## hydroxylated (001) face of anatase-phase TiO2 bearing 4.7 terminal OH groups per square nanometer, surface O atom (bonded to Ti, and to Zr of the adsorbate; 0.3 Å above the adsorbate-free surface's top heavy atom) beside the adsorbed product of the step O-H* + Zr(NMe2)4 → O-Zr(NMe2)3* + HNMe2, coverage 0.78 per nm²
HSE06 ΔSCF on r2SCAN+rVV10 geometries results
remark: its lab check passed, but had no case like this; the real surface's full reconstruction is left out; the product may have lower forms
O 1s binding energy (referenced to the vacuum level of the adsorbate-free surface, calibrated to one measured line): 535.29 eV
XPS chemical shift of O 1s from the substrate component: -0.47 eV

## single bismuth adatom at a close-packed step of Mo(110)
transition-state theory on PBEsol with r2SCAN+rVV10's prefactor results
remark: the same calculation in r2SCAN+rVV10 missed its lab check on barriers
per-path rate constant for hopping along the foot of the step at 25 °C: 150000 s⁻¹
per-path rate constant for hopping along the foot of the step at 100 °C: 3.7e+06 s⁻¹
per-path rate constant for hopping along the foot of the step at 250 °C: 1.4e+08 s⁻¹
per-path rate constant for hopping along the foot of the step at 400 °C: 1.1e+09 s⁻¹

## gaseous ZrCpBr2, name: dibromo(cyclopentadienyl)zirconium
G0W0@ωB97X-D3(BJ)//ωB97X-D3(BJ) results
remark: not checked against measurements
IE of occupied level 7, numbered from the top with degenerate levels merged: 11.5 eV
IE of occupied level 8, numbered from the top with degenerate levels merged: 13.9 eV
IE of occupied level 9, numbered from the top with degenerate levels merged: 14.1 eV
IE of occupied level 10, numbered from the top with degenerate levels merged: 14.5 eV
IE of occupied level 11, numbered from the top with degenerate levels merged: 18.3 eV
IE of occupied level 12, numbered from the top with degenerate levels merged: 18.8 eV

## the gas-phase protolysis In(CH3O)(CH3)2 + CH3OH → In(CH3O)2(CH3) + CH4
transition-state theory with Eckart tunneling on r2SCAN-D4//ωB97X-D3(BJ) results
remark: the same calculation in ωB97M-V missed its lab check on rates
decadic logarithm of the reaction rate constant in cm³ per molecule per second at 100 °C in the high-pressure limit: -19.4
decadic logarithm of the reaction rate constant in cm³ per molecule per second at 200 °C in the high-pressure limit: -18.5
decadic logarithm of the reaction rate constant in cm³ per molecule per second at 300 °C in the high-pressure limit: -17.8
decadic logarithm of the reaction rate constant in cm³ per molecule per second at 400 °C in the high-pressure limit: -17.2

## B3-type ZnO with cation-site occupancies of 4.17% Li and 4.17% Al, stress-free, one quasi-random Zn44Li2Al2O48 cell
HSE06 on r2SCAN+rVV10 geometries results
remark: this method missed its lab check
computed band-gap energy (counting any defect levels): 2.39 eV

## Hf at the Σ5 (210)[001] symmetric tilt grain boundary in fcc Cu, substituting on the most compressed Cu site, one solute atom per 0.86 nm²
DFT (r2SCAN) results
remark: this method missed its lab check
solute binding energy relative to a substitutional site in bulk Cu, negative if bound: 0.03 eV

## hexagonal lanthanum sesquioxide, O–Zr complex (O_{i}–Zr_{La}), charge 0, spin 1/2, about Cs symmetry, nucleus: La with 7 O at 2.28 to 2.78 Å, 5.51 Å from the atom with the most spin
PBEsol on HSE06 geometries results
remark: this charge is never the stable one; the isotropic part lacks core polarization
¹³⁹La Fermi contact hyperfine coupling: 7.83 MHz
anisotropic ¹³⁹La hyperfine coupling constant b (A∥ = a + 2b): 1.22 MHz

## amorphous SiO2 with 4.1 OH per nm², loss peak (mostly the O-H stretch of hydrogen-bonded OH bonded to Si) in the infrared difference spectrum (after less before, reacting groups only, field normal to the surface, 20 cm-1 line width) of the step O-H* + O-HfBr3* → (O)2HfBr2* + HBr (earlier: HfBr4 binds at O-H and loses Br as HBr), 1.5 nm² cell
r2SCAN+rVV10 results
remark: such values missed their lab check in r2SCAN+rVV10; one small patch, and a learned potential made the glass; the product may have lower forms
band position (harmonic approximation): 3518 1/cm

## clean wurtzite ZnO(10-10), ordered monolayer of the sulfonic acid C10H5F17O3S (R-SO3H → RSO3* + H*, R = 1H,1H,2H,2H-perfluorodecyl, H* on a surface anion), 2.98 molecules per nm², 1 per cell
BEEF-vdW on rev-vdW-DF2 geometries results
remark: this kind of calculation missed its lab check; such changes were mostly too negative
work function shift ΔΦ on coating (vacuum-level step, excluding band bending): 0.82 eV

## N on O's site in amorphous In-Ga-Zn oxide (In:Ga:Zn = 1:4:1), mean over 5 sites with 3 Ga around the replaced O
hybrid DFT (HSE06) results
remark: a learned potential made the glass; not checked against measurements, and a related check on crystals missed
reaction energy for filling the oxygen vacancy with ½N2 (charge state 0 → -1, Fermi level at the CBM, negative if favorable): -0.37 eV

## CCCHC(CF2)O* dissociating to CCCHC(CF)O* + F* on Al/Cu-terminated θ-CuAl2(101)
RPBE//rev-vdW-DF2 results
Ea from the adsorbed reactant: 0.80 eV

## monoclinic zirconium(IV) oxide (space group P21/c), vacancy–Sr complex (V_{O}–Sr_{Zr}), charge 0, on the O site with 3 Zr at 2.05 to 2.16 Å, atom: Sr with 7 O at 2.28 to 3.07 Å, part of the defect
PBEsol ΔSCF on r2SCAN geometries results
remark: such values missed their lab check, which had only other elements
Sr 3d core-level binding energy shift relative to substitutional Sr on the Zr site in charge state -2: 1.32 eV

## theta-Al2O3 (space group C2/m), Y migration by the vacancy mechanism, path: the lowest for long-range travel along one line, on Al's site, paired with a vacancy of Al, charge -3
DFT (r2SCAN) results
remark: a rival form or path lies close; not checked against measurements
migration volume (positive if pressure raises the barrier): 2.7 Å³
strain derivative of the migration barrier for biaxial strain in the (001) plane (tensile positive): -44 meV/%
strain derivative of the migration barrier for uniaxial stress along [100] (tensile strain positive): 246 meV/%

## H3PO4 attack on an AlCl2(H2O)-PH2 cluster representing AlP with Al–P bond rupture in aqueous medium, 3 further explicit waters, etchant at 1 mol/L, a path on which the metal first binds the new group
LC-ωPBE-D3(BJ)/SMD//B3LYP-D4 results
remark: this method missed its lab check; includes the metal's uptake of water; the metal may hold too few waters
relative Gibbs energy of the post-reaction complex (25 °C, separated reactants as zero): -113.5 kJ/mol

## indium zinc oxide (amorphous, 1 In per 2 Zn), 24 In atoms, defect-free, quenched sample 5
HSE06 on r2SCAN geometries results
remark: such values missed their lab check, which had only other elements; a learned potential made the glass
mean absolute ¹¹⁵In quadrupolar coupling constant C_Q over all sites: 198 MHz
average absolute ¹¹⁵In NQCC (C_Q) across the 3 sites bonded to 4 O atoms: 221 MHz
average absolute ¹¹⁵In NQCC (C_Q) across the 7 sites bonded to 5 O atoms: 241 MHz
average absolute ¹¹⁵In NQCC (C_Q) across the 14 sites bonded to 6 O atoms: 171 MHz

## single Zr atom adsorbed on clean TiC(100)
r2SCAN+rVV10 results
remark: this method missed its lab check on barriers
minimum activation energy for surface diffusion by hopping: 0.520 eV

## reaction intermediate of RuCl2(CO)3 + Al(CH3)3 → Ru(CH3)Cl(CO)3 + Al(CH3)2Cl (ligand exchange, gas phase), singlet, with both the old and the new bonds
PW6B95-D3(BJ)//ωB97X-D3(BJ) results
remark: not checked against measurements
relative enthalpy ΔH at 298 K (isolated reactants taken as zero): -163.9 kJ/mol

## indium zinc oxide (amorphous, 1 In per 3 Zn), O atom (bonded to 2 In and 2 Zn; 3.76 Å from the defect) at interstitial H (charge +1; as a hydroxyl; nearest metals Zn at 2.3 Å, Zn at 2.4 Å, In at 2.6 Å, In at 2.8 Å and In at 2.9 Å)
DFT (r2SCAN) results
remark: such values missed their lab check; a learned potential made the glass; the sign means little, as η is near 1
¹⁷O NMR quadrupolar coupling parameter C_Q: 2.55 MHz
asymmetry parameter η of the electric field gradient tensor: 0.98

## cubic boron monoarsenide, Si–As complex (Si_{B}–As_{B}), in its lowest form at each charge
hybrid DFT (HSE06) results
remark: not checked against measurements
lowest of the three principal elastic dipole components, charge -1, Fermi level pinned to the VBM (positive = lattice dilation): 23.9 eV
intermediate principal value of the force dipole tensor (elastic dipole, positive for dilation of the crystal) in the -1 charge state, EF at the valence band top: 26.1 eV
most positive principal value of the elastic dipole tensor for charge state -1, Fermi level pinned at the VBM (positive for an expansive defect): 32.1 eV

## chlorinated monoclinic HfO2(-111), with 9.2 Cl per nm², reaction Hf* + 4 Cl* + Hacnac(g) → Hf vacancy + HfCl3(acnac)(g) + HCl(g) (acnac = 4-iminopent-2-en-2-olate) at a top Hf atom (originally bonded to 4 O and 3 Cl), 1.31 nm² cell
HSE06-D3(BJ)//r2SCAN+rVV10 results
remark: r2SCAN+rVV10 missed its lab check on which materials etch; includes the strain of a crowded layer; may include a rearrangement of the surface
ΔE_overall per atom removed: 1.46 eV

## dangling-bond center Ga2Al≡As• near the interface between Al2O3 and an As-terminated GaAs(001) substrate, 1.0 Å into the GaAs from interface 2, the lower As-terminated (001) face of GaAs against Al2O3, total charge +1, reaction: among the atoms of As-H, a step that breaks As-H and forms As-H and As-As
hybrid DFT (HSE06) results
remark: one path at one site in one model; a more direct path may be much lower; the atom ends bonded to another, not bare; not checked against measurements
reverse energy barrier: 1.46 eV

## the reaction Ni(acac)2* → Ni(CH3C(O)CHC(CH2)O)(acac)* + H* on Ni/Si-terminated NiSi(111) precovered with 3.9 CH3 per nm², 1.54 nm² cell, acac: acetylacetonate
RPBE//rev-vdW-DF2 results
remark: any barrier to entering the layer is left out
TS energy vs. gas-phase reactant: 2.68 eV

## indium gallium oxide (amorphous, 3 In per 1 Ga), O atom (bonded to 3 Ga at 1.85 to 2.06 Å), defect-free, quenched sample 8
DFT (r2SCAN) results
remark: such values missed their lab check; a learned potential made the glass
¹⁷O NMR quadrupolar coupling parameter C_Q: 5.03 MHz
asymmetry parameter η of the electric field gradient tensor: 0.19

## periclase (magnesium monoxide), Mg-site Fe, net spin 5 μB at charge +1 and 4 μB at charge 0
HISS results
remark: such values missed their lab check
FWHM at 0 K of the luminescence from hole capture by a centre of charge 0: 0.75 eV

## NbN (space group P-6m2), Be migration by the vacancy mechanism, on N's site, paired with a vacancy of N
DFT (r2SCAN) results
μ(Be) in the lowest-energy state: 0 μ_B
defect-induced volume change upon relaxation, lowest-energy state: 4.7 Å³
minimum Be-Nb distance in the ground state: 2.25 Å
minimum Be-N distance in the ground state: 2.90 Å

## Al(111) (clean surface), ordered monolayer of the thiol C2H6S (R-SH → RS* + ½ H2, R = ethyl), 4.15 molecules per nm², 2 per cell
r2SCAN+rVV10 on rev-vdW-DF2 geometries results
remark: not checked against measurements; a thicker slab binds a little more weakly
per-molecule reaction energy ΔEr (from the uncoated surface and gaseous reactant, ΔEr < 0 favorable): -1.21 eV

## the first intermediate in the aqueous cleavage of the Si-Si bond of SiH2F-SiH3 (a cluster model of silicon) by water (helped by H3PO4), 3 further explicit waters, etchant at 1 mol/L, associative path; at this point: adduct
ωB97M-V/SMD//B3LYP-D4 results
WBI of the Si–Si bond to the leaving group: 0.83
net atomic charge of the silicon centre from intrinsic atomic orbitals: 1.03 e
intrinsic atomic orbital (IAO) charge of the departing silicon: 0.19 e
WBI of the newly formed Si–O bond: 0.62

## antiferrodistortive strontium titanium trioxide, Ti-site Ir, charge +2, spin 3/2, about C1 symmetry
PBEsol on HSE06 geometries results
remark: some of the distortion may be the host's own
net spin magnetization summed over all Ir sites: 1.37 electrons
net spin magnetization summed over all O sites: 1.53 electrons
net spin magnetization summed over all Sr sites: 0.04 electrons
net spin magnetization summed over all Ti sites: 0.05 electrons

## unpassivated (110) face of rutile-structured GeO2, ordered monolayer of the alcohol C8H18O (R-OH → RO* + H*, R = octyl, H* on a surface anion), 3.74 molecules per nm², 2 per cell
r2SCAN+rVV10 on rev-vdW-DF2 geometries results
remark: not checked against measurements; sensitive to the slab's thickness; protons moved, so the layer isn't quite the equation's product
per-molecule reaction energy ΔEr (from the uncoated surface and gaseous reactant, ΔEr < 0 favorable): -2.23 eV

## N on Si's site with added H near the interface of nitrided SiO2 on Si(001), 2.6 Å into the Si from interface 1
HISS results
remark: one site in one model; the passivant doesn't stay bonded at the defect; includes a wider rearrangement of the stack; the same calculation in HSE06 missed its lab check
+2/+1 CTL with respect to the VBM of Si: 0.01 eV
+1/0 CTL with respect to the VBM of Si: 0.66 eV
0/-1 CTL with respect to the VBM of Si: 1.24 eV

## OH adsorbed on Ir(111) precovered with 5.8 CH3C per nm², 1.03 nm² cell
r2SCAN+rVV10//rev-vdW-DF2 results
remark: the same calculation in rev-vdW-DF2 missed its lab check on clean surfaces
formation energy relative to H2O(g) and H2(g): 0.11 eV
coverage-induced change in adsorption energy from the clean surface (positive if weaker): 0.02 eV

## Pt_i in amorphous Ni55W45, relaxed from the largest voids, mean over sites
RPBE on r2SCAN geometries results
remark: the same calculation in r2SCAN missed its lab check; a learned potential made the glass; other atoms move most in some hops; single hops understate the barrier to diffusion
migration barrier of the lowest-energy single hop, relative to its starting site: 2.03 eV